Simulation summary

Within r2SCAN+rVV10, the reaction Si-O + NH3 → Si-NH2 + H-O of one molecule with one Si-O bond in Al2SiO5 with an amorphous structure (at the top of the reaction barrier for one typical bond of 1.57 Å, first shell of 4 O around the attacked Si and 1 Si + 1 Al around the departing O, whose bond angle is 162°) (remark: a learned potential made the glass; other bonds change too; the attacked bond doesn't fully break) is found to have a Bader atomic charge Q of the attacked silicon centre of 3.20 e, a q_Bader(leaving O) of -1.52 e, a q_Bader(N of the molecule) of -1.54 e and an atoms-in-molecules (AIM) net charge of the transferred hydrogen of 0.60 e.